First-principles data

GaN, Hᵢ–Li_Ga complex, charge +1, spin 1, about Cs symmetry, nucleus: Ga with 4 N at 1.93 to 1.95 Å, 1.95 Å from the atom with the most spin, mean of 2 alike, the lower in isotropic coupling's size of 2 such by r2SCAN on HSE06 geometries (remark: the isotropic part lacks core polarization; in a test radical the isotropic part was over 25% off the all-electron value) => isotropic ⁶⁹Ga hyperfine coupling a -49.7 MHz, axial ⁶⁹Ga hyperfine coupling b (A∥ = a + 2b) 0.96 MHz